Simulation summary

MoSnSi (#153); r2SCAN+D3(BJ); shear modulus (Hill average): 105.0 GPa; Young's modulus (Hill average): 262.4 GPa; elastic constant C11: 293.3 GPa; elastic constant C12: 98.60 GPa; elastic constant C13: 109.5 GPa
Zn6S4SeTe (#156); SevenNet-0 (machine-learned potential); shear modulus (Hill average): 23.08 GPa; Young's modulus (Hill average): 61.67 GPa; elastic constant C11: 95.29 GPa; elastic constant C12: 50.17 GPa; elastic constant C13: 41.45 GPa; elastic constant C33: 106.4 GPa